Calculated properties

Task: estimate the transition-state theory on r2SCAN+rVV10 (no better than guessing on published processes) result for the initial uptake of (cyclopentadienyl)trimethoxohafnium after the inhibitor (dimethylamino)trimethylsilane (100 Pa; a layer with a one-molecule gap in each cell wherever it stays) on bare W(110) versus amorphous Si3N4 with 4.3 NH2 and 4.3 NH per nm² (precursor at 10 Pa) (remark: this method missed its lab check on sticking probabilities; first steps on ideal surfaces, not a film's selectivity; one patch of a glass that a learned potential made; the slab has a lower form; this approach missed its lab check on selectivity; uptake on W(110) may be too high).
Answer: log10 of the uptake selectivity for W(110) over Si3N4 (ratio of rates) at 150 °C 3.4, log10 of the uptake selectivity for W(110) over Si3N4 (ratio of rates) at 250 °C 3.9 and log10 of the uptake selectivity for W(110) over Si3N4 (ratio of rates) at 350 °C 4.6

Task: estimate the ωB97X-D3(BJ) result for gaseous LaCl3(OMe2) (name: trichloro(dimethyl ether)lanthanum).
Answer: stockholder (Hirshfeld) charge on La 0.76 e, net charge on each Cl atom from Hirshfeld population analysis -0.35 e and Hirshfeld charge on the dimethyl ether ligand 0.30 e

Q: What does HSE06 give for an As vacancy near the interface of Al2O3 on cation-terminated In0.5Ga0.5As(001) (1.9 Å into the In0.5Ga0.5As from interface 2, the lower cation-terminated (001) face of In0.5Ga0.5As against Al2O3, at a site bonded to 2 Ga + 2 In) (remark: one site in one model)?
A: The spin-only total magnetic moment of the supercell, charge state -1 is 0.00 Bohr magnetons and the smallest Ga-In spacing across the vacancy for defect charge -1 is 2.70 Å.

Q: What does RPBE//rev-vdW-DF2 give for the reaction Ru(acac)2(CO)2* → Ru(acac)2(CO)* + CO* on Ru(0001) precovered with 1.9 acac per nm² (1.59 nm² cell, acac: acetylacetonate) (remark: the saddle has no imaginary mode on a rigid slab; the reactant is unbound in this method, so this means little)?
A: The activation energy from the adsorbed reactant is 0.49 eV.

Task: estimate the r2SCAN-D4//ωB97X-D3(BJ) result for the gas-phase dissociative ionization e⁻ + AlCl(OH2) → AlCl⁺ + H2O + 2 e⁻ (remark: not checked against measurements).
Answer: thermochemical threshold at 0 K 9.31 eV

Task: estimate the rev-vdW-DF2 result for the band of the antisymmetric stretch of H bonded to two Si (one mode per cell) at the reacting site after the step H* + H* → H2(g) (with both atoms from the first of two neighbouring top atoms that aren't dimerised (SiH-H and SiH-H); each site atom also has an outer H) on H-capped (001) face of silicon with 2×1 periodicity (slab model with a cell area of 2.4 nm²) (remark: the product may have lower forms).
Answer: ω_harm 1510 1/cm

Q: What does r2SCAN+rVV10 give for the 3-cation-layer free-standing (0001) slab of hexagonal wurtzite GaN (P63mc) (2×2 cell, adsorbates: OH⁻ (positive face) and H⁺ (negative face), coverage 3 per 35 Å² on each face) (remark: not checked against measurements)?
A: The projection of the mid-slab polar displacement onto its bulk direction, normalized by the bulk magnitude is 101 %, the magnitude of the in-plane cation–anion polar displacement at the film center is 0.004 Å and the surface-normal component of the polar displacement at mid-thickness (cations vs. anions, toward the positive face) is 0.644 Å.

Q: What does RPBE on rescaled r2SCAN geometries give for a freestanding 0.67 nm (110) film of Mo (molybdenum) (Im-3m, #229) (3-layer slab)?
A: The density of states at the Fermi level is 0.961 states/(eV atom).

Task: estimate the HSE06 on r2SCAN geometries result for a Zn atom (bonded to 4 O; 3.93 Å from the defect) at an O vacancy (charge +2; the missing O was bonded to 3 In; nearest metals In at 2.2 Å, In at 2.3 Å, In at 2.4 Å, Zn at 2.8 Å and Ga at 3.4 Å) in amorphous InGaZnO4 quenched at 3 K/ps (remark: such values missed their lab check; a learned potential made the glass; includes a lasting rearrangement of the glass).
Answer: ⁶⁷Zn quadrupole coupling constant (C_Q) 25.7 MHz

Task: estimate the ωB97M-V/SMD//B3LYP-D4 result for the first transition state of the Si-N bond-breaking wet-etch reaction of Si(NH2)F2-N(SiH3)2 (SiN_x cluster model) with aqueous HF2⁻ (3 further explicit waters, etchant at 1 mol/L, associative path; at this point: Si-F forms).
Answer: Si-N Wiberg bond order (bond to the leaving group) 0.78, q_IAO(central Si) 1.92 e, IAO charge on the leaving N -1.34 e and Wiberg bond order of the Si–F bond being formed 0.10

Task: estimate the r2SCAN+rVV10 result for the removal of one surface atom as InH3(g) on H-covered InP(110) at a coverage of 4.1 H atoms/nm², starting from the clean surface (in-plane supercell area: 1.47 nm2) (remark: not checked against measurements; an upper bound).
Answer: removal energy at the easiest site found, with any ligands taken from the surface 5.67 eV

Q: What does B2GP-PLYP-D3(BJ)//ωB97X-D3(BJ) give for the gas-phase dissociative electron attachment e⁻ + SnMe2I2 → SnMe2I⁻ + I (remark: not checked against measurements)?
A: The thermochemical threshold at 0 K is 0.41 eV.